Simulation summary

When a neutral V vacancy in Nb4VN5 (P-6m2) (40-atom cell, from the pure elements) is calculated with DFT-PBEsol, the formation energy is 4.21 eV.
We ran SevenNet-l3i5 (machine-learned potential) on a substitutional lead impurity at the silver site (Pb<sub>Ag</sub>) (4-fold site) in Ba<sub>2</sub>PdAg<sub>3</sub>Sb<sub>4</sub> (P-4m2, tetragonal) (1-in-12 replacement) and found that its substitution energy is 0.54 eV.
We ran DFT-HSE06 on SrSnS<sub>2</sub>F (P4/nmm, tetragonal) and found that its density of states within about 0.4 eV of the Fermi level is 0.137 states/eV per atom.
We ran DFT-r2SCAN on the (001) surface of Ni2SnAs (Pmmn) (13.0 Å film) and found that its work function is 4.51 eV.
We ran WC on a substitutional hafnium impurity at the magnesium site (Hf<sub>Mg</sub>) in B1 magnesium selenide (1-in-16 replacement) (remark: doubtful: it includes the strain energy of another functional's geometry) and found that its substitution energy is 2.31 eV.
When the (010) facet of Ta<sub>5</sub>Pt (Cmmm, orthorhombic) (6.7 Å thick film) is calculated with r²SCAN+D3(BJ)-ATM, the work function is 4.70 eV.
We ran AK13 on a substitutional manganese impurity at the zinc site (Mn<sub>Zn</sub>) in LiNbO3-type zinc metatitanate (Mn doping level: 25%) and found that its net spin moment of the cell is 5.003 μB and its largest spin moment on one atom is 4.542 μB.
We ran DFT (LDA) on Se substituting for I in PtBr2I2 (Cmmm) (1 in 10) and found that its net spin moment of the cell is 0.919 μB and its largest spin moment on one atom is 0.297 μB.
We ran DFT-HSE06 on the (010) facet of Cs<sub>2</sub>BaCd<sub>2</sub>Te<sub>4</sub> (C2/m, monoclinic) (9.4 Å thick film) and found that its calculated band gap is 1.78 eV.
We ran MACE-MPA-0 (machine-learned potential) on Nb<sub>5</sub>Cu (P2/m, monoclinic) and found that its shear modulus (Hill average) is 42.88 GPa, its Young's modulus (Hill average) is 118.5 GPa, its Poisson's ratio (Hill average) is 0.382, its longitudinal speed of sound in a polycrystal is 5.139 km/s, its transverse speed of sound in a polycrystal is 2.249 km/s and its elastic Debye temperature is 292.7 K.
When SrLa<sub>5</sub>Ag<sub>6</sub> (Cmmm, orthorhombic) is calculated with DFT-r2SCAN, the lattice constant a is 5.405 Å, the lattice constant b is 16.26 Å, the lattice constant c is 7.646 Å, the density is 7.065 g/cm³, the mean distance to the nearest neighbour is 3.268 Å and the shortest distance between two atoms is 3.248 Å.
When the (10-10) facet of Mn<sub>2</sub>Rh<sub>3</sub>Sb (P-3m1, trigonal) (7.5 Å thick film) is calculated with DFT-PBEsol, the density of states within about 0.2 eV of the Fermi level is 0.551 states/eV per atom, the spin polarisation near the Fermi level is 29.79 % and the largest spin moment on one atom is 4.002 μB.
We ran DFT-HSE06 on the (100) surface of CaIn2Ga2 (I4/mmm) (9.1 Å film) and found that its work function is 4.03 eV.
We ran DFT-HSE06 on a neutral vacant silver site (Va<sub>Ag</sub>) (site 2 of 5) in Ag<sub>5</sub>Al<sub>7</sub> (Pm, monoclinic) (in the aluminum-rich limit, using a cell of 24 atoms) (remark: doubtful: it includes the strain energy of another functional's geometry) and found that its formation energy is 0.57 eV.
We ran DFT-r2SCAN on ordered Sc<sub>2</sub>Te<sub>0.75</sub>Se<sub>0.25</sub> (Amm2, orthorhombic) and found that its volume is 21.9 Å³ per atom.
When the (101) facet of Ru<sub>2</sub>CuAl<sub>3</sub> (P4/mmm, tetragonal) (11.4 Å thick film) is calculated with AM05 (remark: doubtful: it includes the strain energy of another functional's geometry), the surface energy is 2.88 J/m².
We ran PET-OMat-S (machine-learned potential) on the (110) surface of MgLa2 (P4/mmm) (5.3 Å film) and found that its surface energy is 0.63 J/m².
We ran HSEsol on the (10-10) surface of CaPd4Ga2Al (R-3m) (6.2 Å film) and found that its calculated band gap is 0.00 eV.
We ran rVV10 on SrMgBiI (R-3m, rhombohedral) and found that its calculated band gap is 1.19 eV.
We ran HISS on Cd substituting for Ga (9-fold site) in CaCo2Ga3 (Cmcm) (1 in 12) and found that its density of states within about 0.4 eV of the Fermi level is 0.377 states/eV per atom.
When a substitutional rhodium impurity at the titanium site (Rh<sub>Ti</sub>) in β-barium orthotitanate (1-in-4 replacement) is calculated with DFT-PBEsol, the substitution energy is 8.99 eV.
We ran PET-OMat-S (machine-learned potential) on Zr2TiC2 (C2/m) and found that its shear modulus (Hill average) is 104.7 GPa, its Young's modulus (Hill average) is 256.6 GPa, its Poisson's ratio (Hill average) is 0.225, its longitudinal speed of sound in a polycrystal is 7.138 km/s, its transverse speed of sound in a polycrystal is 4.251 km/s and its elastic Debye temperature is 573.5 K.
When the (11-20) facet of CoCu (R-3m, rhombohedral) (7.4 Å thick film) is calculated with DFT-HSE06, the calculated band gap is 0.00 eV.
When a substitutional bismuth impurity at the selenium site (Bi<sub>Se</sub>) (site 3 of 4) in ordered GaTe<sub>0.375</sub>Se<sub>0.5</sub>S<sub>0.125</sub> (P1, triclinic) (1-in-8 replacement) is calculated with TASK (remark: doubtful: the moment doesn't fit the electron count, so bands are partly filled on this k-mesh), the net spin moment of the cell is 0.556 μB and the largest spin moment on one atom is 0.172 μB.